Calculated properties

Compound, Space group, Functional, Remark, Magnetic moment per atom [μB/atom]
MoTi2C2O, "P6_3/mmc, No. 194", PBEsol, -, 0.00
Ti2GaNi4Li5O12, "C2, No. 5", r2SCAN, -, 0.00
Co2V3SiO, "Fd-3m, No. 227", r2SCAN, -, 0.57
NbOF3, P212121, r2SCAN, -, 0.00
Nd2BeO4, Pna21, r2SCAN, 4f moments left out, 0.00
Ac3BiFe4O12, R3, r2SCAN+U, -, 0.00
SnLi2Se2Cl2, "R-3m, No. 166", r2SCAN, -, 0.00
Al2GaBO6, "Pna2_1, No. 33", r2SCAN, -, 0.00